orthorhombic NaCa2BiH2 (Cmcm, No. 63) by derived from G0W0@r2SCAN (with r2SCAN's spin-orbit coupling added) -> theoretical mismatch between 0.95 eV and the gap by G0W0 with spin-orbit coupling 1.12 eV
orthorhombic Bi(NH2)S (Immm, No. 71) by derived from G0W0@r2SCAN (with r2SCAN's spin-orbit coupling added) -> theoretical mismatch between 0.95 eV and the gap by G0W0 with spin-orbit coupling 0.24 eV
tetragonal LiB3 (I-4m2, No. 119) by derived from G0W0@r2SCAN (without spin-orbit coupling, for such light atoms) -> theoretical mismatch between 0.95 eV and the gap by G0W0 with spin-orbit coupling 0.47 eV